[r2SCAN+rVV10 + SOC] substitutional defect Ni_S in an unsupported 1T-SnS2 sheet one monolayer thick (remark: the same atoms are lower as another defect; such values missed their lab check): (1-/0) thermodynamic transition level above the valence band edge = 2.02 eV, (1-/0) thermodynamic transition level below the conduction band edge = -0.07 eV, defect level ε(0/-1) with respect to the vacuum level = -5.09 eV
[DD-RSH-CAM] monoclinic Ga2O3, Cl interstitial (Cl_i) (remark: a lower state may be missing; the carriers may be the host's own; a charge may not be stable; the host's gap may be too wide; this method missed its lab check): (1+/3+) thermodynamic transition level above the valence band edge = 1.68 eV, (1+/3+) thermodynamic transition level below the conduction band edge = 4.04 eV
[HSE] β-SiC, substitutional Zn on the Si site (ZnSi), spin state with total moment 2 μB for defect charge 0 and 1 μB for defect charge -1: (1-/0) thermodynamic transition level above the valence band edge = 0.80 eV, (1-/0) thermodynamic transition level below the conduction band edge = 1.43 eV
[DD-r2SCAN] rutile (TiO2), substitutional Ni on the Ti site (NiTi), spin state with total moment 1 μB for defect charge +1 and 0 μB for defect charge 0 (remark: one charge is never the lowest (negative U); the spin is unsure; the same atoms are lower as another defect; depends on the cell's size; the host itself traps this carrier about as well): (0/1+) thermodynamic transition level above the valence band edge = 0.46 eV, (0/1+) thermodynamic transition level below the conduction band edge = 3.02 eV
[r2SCAN with HSE06 band edges] ordered In0.5Al0.5P (P-4m2), Cl interstitial (Cl_i) (remark: a lower state may be missing; a charge may not be stable): (0/1+) thermodynamic transition level above the valence band edge = 1.23 eV, (0/1+) thermodynamic transition level below the conduction band edge = 1.03 eV, (1-/0) thermodynamic transition level above the valence band edge = 1.44 eV, (1-/0) thermodynamic transition level below the conduction band edge = 0.82 eV
[HSE] ferroelectric LiNbO3, Fe interstitial (Fe_i) (remark: a lower state may be missing; a less sure level; less sure for a partly filled d or f shell; an unsure finite-size correction; the carriers may be the host's own; a charge may not be stable; the host's gap is unsure; this method missed its lab check): (5+/6+) thermodynamic transition level above the valence band edge = 0.61 eV, (5+/6+) thermodynamic transition level below the conduction band edge = 4.52 eV
[HSE] low quartz (SiO2), B–Ge complex (BSi–GeSi), spin-polarized, total moment 2 μB at charge state +1 and 1 μB at charge state 0, not the lowest-energy structure but a metastable one at charge state 0: (0/1+) thermodynamic transition level above the valence band edge = 0.33 eV, (0/1+) thermodynamic transition level below the conduction band edge = 7.49 eV
[r2SCAN with HSE06 band edges] ordered Hf0.5Zr0.5O2 (P21), substitutional Pt on the Hf site (PtHf), chemically ordered alloy (remark: spin-orbit coupling matters here, and is left out; less sure for a partly filled d or f shell; the host's gap may be too narrow): (1-/0) thermodynamic transition level above the valence band edge = 2.83 eV, (1-/0) thermodynamic transition level below the conduction band edge = 2.87 eV, (2-/1-) thermodynamic transition level above the valence band edge = 3.17 eV, (2-/1-) thermodynamic transition level below the conduction band edge = 2.54 eV, (4-/2-) thermodynamic transition level above the valence band edge = 3.97 eV, (4-/2-) thermodynamic transition level below the conduction band edge = 1.74 eV